Computed values

## RbNa2BO3 (Pmmn)
r2SCAN meta-GGA results
density ρ: 2.98 g/cm³
signed distance to the hull of all other phases (positive above): 64 meV per atom
cohesive energy: 4.59 eV per atom

## L12 Mn3Ir (Pm-3m)
r2SCAN meta-GGA results
energy lowering from the most stable collinear to a non-collinear spin structure: 66.2 meV per magnetic atom
non-collinear energy gain ΔE at fixed cell and atomic positions: 67.3 meV per magnetic atom
energy gain of noncoplanar order over the lowest coplanar or collinear state: 0.0 meV per magnetic atom
energy gain of the lowest magnetic state found (collinear or noncollinear) over the trial's own order: 66.2 meV per magnetic atom
spin-spin angle θij of the nearest noncollinear pair: 120 °
resultant moment per magnetic site with spin orientations relaxed: 0.00 μB

## triclinic As₈P₈Te₄ (P1̄, #2), no spin
r2SCAN meta-GGA results
mean atomic volume: 29.9 Å3/atom

## trigonal F₆KSbSr (P3, #143)
r2SCAN meta-GGA results
mean atomic volume: 15.2 Å3/atom